DFT results

Formula  System  Method  Remark  Result
polar orthorhombic (Pca21) Hf0.5Zr0.5O2 with Mn on 3.12% of the cation sites and compensating vacancies on 1.56% of the O sites  stress-free, one quasi-random Zr16Hf15MnO63 cell, uniform polarization reversal with the polar and spacer layers swapping roles  HSE06 on r2SCAN+rVV10 geometries  not checked against measurements; may be too low, as this method's own top may lie elsewhere; another path to the same state is lower  polarization reversal barrier 59.2 meV per formula unit
Pca2₁ Hf₀.₅Zr₀.₅O₂ with 6.25% Gd on cation sites, compensated by vacancies on 1.56% of O sites  film orientation (001), biaxial strain -2%, one Hf₁₅Zr₁₅Gd₂O₆₃ SQS, switching path: uniform, via Pbcm, oxygen through the cation planes  r2SCAN+rVV10  not checked against measurements  polarization reversal barrier 132.7 meV per formula unit; energy of the switched state relative to the initial state, with the dopant sites unchanged 2.9 meV per formula unit; ½ΔP on switching, c-axis component 65.2 μC cm⁻²
Pca2₁ ZrO₂ with 12.5% Cr on cation sites, compensated by vacancies on 3.12% of O sites  stress-free boundary conditions, one quasirandom Zr₂₈Cr₄O₆₂ simulation cell, whole-cell polarization switching that swaps polar and spacer layers  DFT (LDA)  not checked against measurements  polarization reversal barrier 63.1 meV per formula unit; energy of the switched state relative to the initial state, with the dopant sites unchanged 39.0 meV per formula unit; ½ΔP on switching, c-axis component 44.9 μC cm⁻²
cation-codoped polar orthorhombic HfO₂ containing Lu (6.25% of cation sites) and Nb (6.25% of cation sites)  zero stress, one Hf₂₈Lu₂Nb₂O₆₄ SQS supercell, best unconstrained minimum-energy path found for switching 32 f.u.  DFT-r2SCAN  not checked against measurements  polarization reversal barrier 61.9 meV per formula unit
polar orthorhombic (Pca21) Hf0.5Zr0.5O2 with Ge on 6.25% of the cation sites  (001) film at -3% biaxial strain, one quasi-random Hf15Zr15Ge2O64 cell, uniform polarization reversal with the polar and spacer layers swapping roles  r2SCAN+rVV10  not checked against measurements  polarization reversal barrier 63.2 meV per formula unit; energy of the switched state relative to the initial state, with the dopant sites unchanged 2.0 meV per formula unit; ½ΔP on switching, c-axis component 57.0 μC cm⁻²
Sr and Sn co-doped wurtzite AlN (4.17% and 4.17% of cation sites, respectively)  fully relaxed, one Al₄₄Sr₂Sn₂N₄₈ SQS, uniform switching through the layered hexagonal (P6_3/mmc) structure  r2SCAN+rVV10  not checked against measurements  polarization reversal barrier 270.1 meV per formula unit; energy of the switched state relative to the initial state, with the dopant sites unchanged 7.9 meV per formula unit; ½ΔP on switching, c-axis component 130.3 μC cm⁻²
cation-codoped polar orthorhombic Hf₀.₅Zr₀.₅O₂ containing Y (12.5% of cation sites) and Ta (12.5% of cation sites)  zero stress, one Hf₁₂Zr₁₂Y₄Ta₄O₆₄ SQS supercell, best unconstrained minimum-energy path found for switching 32 f.u.  HSE06 on r2SCAN+rVV10 geometries  not checked against measurements  polarization reversal barrier 23.0 meV per formula unit
Ca and Zr co-doped wurtzite GaN (16.7% and 16.7% of cation sites, respectively)  fully relaxed, one Ga₃₂Ca₈Zr₈N₄₈ SQS, uniform switching through the layered hexagonal (P6_3/mmc) structure  DFT-PBEsol  not checked against measurements  polarization reversal barrier 213.1 meV per formula unit; energy of the switched state relative to the initial state, with the dopant sites unchanged -2.6 meV per formula unit; ½ΔP on switching, c-axis component 113.2 μC cm⁻²
polar orthorhombic (Pca21) ZrO2 with Ge on 6.25% of the cation sites  (001) film at +2% biaxial strain, one quasi-random Zr30Ge2O64 cell, uniform polarization reversal through the tetragonal structure  r2SCAN+rVV10  not checked against measurements; the path passes a structure below both polar states  polarization reversal barrier 12.0 meV per formula unit
wurtzite AlN alloyed with Lu at 8.33% of the cation sites  (0001) film, +1% biaxial strain, Al₄₄Lu₄N₄₈ SQS cell, homogeneous polarization switching via the h-BN-like structure  DFT (LDA)  not checked against measurements  polarization reversal barrier 293.9 meV per formula unit; energy of the switched state relative to the initial state, with the dopant sites unchanged 0.2 meV per formula unit; ½ΔP on switching, c-axis component 123.6 μC cm⁻²
wurtzite AlN alloyed with Y at 16.7% of the cation sites  (0001) film under -2% biaxial strain, one quasirandom Al₄₀Y₈N₄₈ supercell, lowest of the unconstrained polarization-reversal paths found, 48 f.u. reversed  r2SCAN+rVV10  not checked against measurements  polarization reversal barrier 64.7 meV per formula unit
wurtzite AlN alloyed with In at 16.7% of the cation sites  (0001) film, -2% biaxial strain, Al₄₀In₈N₄₈ SQS cell, homogeneous polarization switching via the h-BN-like structure  DFT-r2SCAN  not checked against measurements  polarization reversal barrier 656.2 meV per formula unit; energy of the switched state relative to the initial state, with the dopant sites unchanged 0.4 meV per formula unit; ½ΔP on switching, c-axis component 139.4 μC cm⁻²
Pca2₁ HfO₂ with 6.25% Al on cation sites, compensated by vacancies on 1.56% of O sites  (001) film under +2% biaxial strain, one quasirandom Hf₃₀Al₂O₆₃ supercell, lowest of the unconstrained polarization-reversal paths found, 32 f.u. reversed  HSE06 on r2SCAN+rVV10 geometries  not checked against measurements; the path passes a structure below both polar states; its saddle is one of uniform reversal  polarization reversal barrier 28.7 meV per formula unit
Zn and Hf co-doped wurtzite AlN (16.7% and 16.7% of cation sites, respectively)  fully relaxed, one Al₃₂Zn₈Hf₈N₄₈ SQS, uniform switching through the layered hexagonal (P6_3/mmc) structure  DFT (LDA)  not checked against measurements  polarization reversal barrier 130.8 meV per formula unit; energy of the switched state relative to the initial state, with the dopant sites unchanged -8.4 meV per formula unit; ½ΔP on switching, c-axis component 121.2 μC cm⁻²
polar orthorhombic (Pca21) Hf0.5Zr0.5O2 with Gd on 6.25% of the cation sites, Ge on 3.12% of the cation sites and compensating vacancies on 1.56% of the O sites  stress-free, one quasi-random Zr15Hf14Gd2GeO63 cell, uniform polarization reversal with the polar and spacer layers swapping roles  DFT-PBEsol  not checked against measurements  polarization reversal barrier 37.0 meV per formula unit; energy of the switched state relative to the initial state, with the dopant sites unchanged 21.0 meV per formula unit; ½ΔP on switching, c-axis component 46.6 μC cm⁻²
wurtzite GaN alloyed with Sc at 50% of the cation sites  (0001) film under 0% biaxial strain, one quasirandom Ga₂₄Sc₂₄N₄₈ supercell, lowest of the unconstrained polarization-reversal paths found, 48 f.u. reversed  DFT-r2SCAN  not checked against measurements  polarization reversal barrier 64.6 meV per formula unit
Pca2₁ Hf₀.₅Zr₀.₅O₂ with 6.25% Sc on cation sites, compensated by vacancies on 1.56% of O sites  (001) layer under equibiaxial strain of -3%, one Hf₁₅Zr₁₅Sc₂O₆₃ special quasi-random cell, domain-wall-free polarization reversal through the tetragonal phase  r2SCAN+rVV10  not checked against measurements  polarization reversal barrier 48.5 meV per formula unit; energy of the switched state relative to the initial state, with the dopant sites unchanged 7.2 meV per formula unit; ½ΔP on switching, c-axis component 58.9 μC cm⁻²
cation-codoped polar orthorhombic Hf₀.₅Zr₀.₅O₂ containing Lu (6.25% of cation sites) and Ta (6.25% of cation sites)  stress-free, single Hf₁₄Zr₁₄Lu₂Ta₂O₆₄ special quasirandom structure, collective polarization reversal through the Pbcm intermediate with oxygen crossing the cation planes  DFT-r2SCAN  not checked against measurements  polarization reversal barrier 159.0 meV per formula unit; energy of the switched state relative to the initial state, with the dopant sites unchanged 0.2 meV per formula unit; ½ΔP on switching, c-axis component 68.6 μC cm⁻²
Be-substituted wurtzite Al₀.₆₇Sc₀.₃₃N, 12.5% on cation sites, with 4.17% of N sites vacant to compensate  zero stress, one Al₂₆Sc₁₆Be₆N₄₆ SQS supercell, best unconstrained minimum-energy path found for switching 48 f.u.  DFT-PBEsol  not checked against measurements  polarization reversal barrier 41.0 meV per formula unit
wurtzite-type Al₀.₆₇Sc₀.₃₃N doped with beryllium on 4.17% of the cation sites and oxygen on 4.17% of the anion sites  fully relaxed, one Al₃₀Sc₁₆Be₂N₄₆O₂ SQS, uniform switching through the layered hexagonal (P6_3/mmc) structure  DFT (LDA)  not checked against measurements  polarization reversal barrier 52.2 meV per formula unit; energy of the switched state relative to the initial state, with the dopant sites unchanged 2.2 meV per formula unit; ½ΔP on switching, c-axis component 106.5 μC cm⁻²
V- and N-doped o-Hf₀.₅Zr₀.₅O₂ (Pca2₁), V on 12.5% of cation sites and N on 6.25% of anion sites  zero stress, one Hf₁₄Zr₁₄V₄O₆₀N₄ SQS supercell, best unconstrained minimum-energy path found for switching 32 f.u.  DFT-PBEsol  not checked against measurements  polarization reversal barrier 43.9 meV per formula unit
Mg and Nb co-doped wurtzite GaN (8.33% and 4.17% of cation sites, respectively)  zero stress, one Ga₄₂Mg₄Nb₂N₄₈ SQS supercell, best unconstrained minimum-energy path found for switching 48 f.u.  DFT-r2SCAN  not checked against measurements  polarization reversal barrier 105.6 meV per formula unit
Y- and F-doped o-ZrO₂ (Pca2₁), Y on 12.5% of cation sites and F on 6.25% of anion sites  stress-free, one Zr₂₈Y₄O₆₀F₄ SQS, homogeneous ferroelectric reversal along the tetragonal-mediated path  r2SCAN+rVV10  not checked against measurements; the tetragonal structure is distorted  polarization reversal barrier 44.9 meV per formula unit; energy of the switched state relative to the initial state, with the dopant sites unchanged 18.3 meV per formula unit; ½ΔP on switching, c-axis component 47.2 μC cm⁻²
Pca2₁ ZrO₂ with 6.25% Be on cation sites, compensated by vacancies on 3.12% of O sites  stress-free, single Zr₃₀Be₂O₆₂ special quasirandom structure, collective polarization reversal through the Pbcm intermediate with oxygen crossing the cation planes  HSE06 on r2SCAN+rVV10 geometries  not checked against measurements  polarization reversal barrier 160.5 meV per formula unit
orthorhombic Pca2_1 Hf₀.₅Zr₀.₅O₂ doped with Ge on 6.25% of the cation sites, with uncompensated vacancies on 1.56% of the O sites  stress-free, single Hf₁₅Zr₁₅Ge₂O₆₃ special quasirandom structure, collective polarization reversal through the Pbcm intermediate with oxygen crossing the cation planes  DFT (LDA)  not checked against measurements  polarization reversal barrier 141.2 meV per formula unit; energy of the switched state relative to the initial state, with the dopant sites unchanged 5.4 meV per formula unit; ½ΔP on switching, c-axis component 71.5 μC cm⁻²
HfO₂ in space group Pca2₁ (No. 29)  (111) thin film, +1% biaxial misfit strain, collective polarization reversal passing through the tetragonal structure  DFT (LDA)  not checked against measurements  polarization reversal barrier 74.9 meV per formula unit; ½ΔP on switching, c-axis component 54.6 μC cm⁻²
wurtzite Zn0.67Mg0.33O with Sn on 2.08% of the cation sites and compensating vacancies on 2.08% of the cation sites  stress-free, one quasi-random Zn30Mg16SnO48 cell, uniform polarization reversal through the layered hexagonal structure  DFT-r2SCAN  not checked against measurements  polarization reversal barrier 28.1 meV per formula unit; energy of the switched state relative to the initial state, with the dopant sites unchanged 2.2 meV per formula unit; ½ΔP on switching, c-axis component 73.8 μC cm⁻²
wurtzite ZnO with Mg on 66.7% of the cation sites  (0001) film at -1% biaxial strain, one quasi-random Mg32Zn16O48 cell, lowest unconstrained path found for polarization reversal in 48 formula units  r2SCAN+rVV10  not checked against measurements  polarization reversal barrier 64.3 meV per formula unit
Pca21-phase ZrO₂ doped with 6.25% Gd and 3.12% Ti (cation-site basis) and containing 1.56% compensating O vacancies (O-site basis)  stress-free boundary conditions, one quasirandom Zr₂₉Gd₂TiO₆₃ simulation cell, whole-cell polarization switching that swaps polar and spacer layers  DFT (LDA)  not checked against measurements  polarization reversal barrier 16.9 meV per formula unit; energy of the switched state relative to the initial state, with the dopant sites unchanged 9.8 meV per formula unit; ½ΔP on switching, c-axis component 49.0 μC cm⁻²
w-ZnO  (0001) film, -1% biaxial strain, lowest-barrier unconstrained switching path found, 48 f.u.  DFT (LDA)  not checked against measurements  polarization reversal barrier 74.6 meV per formula unit
Pca2₁ ZrO₂ with 3.12% Ba on cation sites, compensated by vacancies on 1.56% of O sites  (111) thin film, in-plane biaxial strain -1%, one Zr₃₁BaO₆₃ quasirandom supercell, homogeneous ferroelectric switching along the polar/spacer layer-exchange path  r2SCAN+rVV10  not checked against measurements  polarization reversal barrier 53.8 meV per formula unit; energy of the switched state relative to the initial state, with the dopant sites unchanged 36.6 meV per formula unit; ½ΔP on switching, c-axis component 50.4 μC cm⁻²; P_s (⊥ film plane) 29.7 μC cm⁻²
polar orthorhombic (Pca21) Hf0.5Zr0.5O2 with Ti on 9.38% of the cation sites  stress-free, one quasi-random Zr15Hf14Ti3O64 cell, uniform polarization reversal through the tetragonal structure  r2SCAN+rVV10  not checked against measurements  polarization reversal barrier 54.1 meV per formula unit; energy of the switched state relative to the initial state, with the dopant sites unchanged 4.9 meV per formula unit; ½ΔP on switching, c-axis component 51.7 μC cm⁻²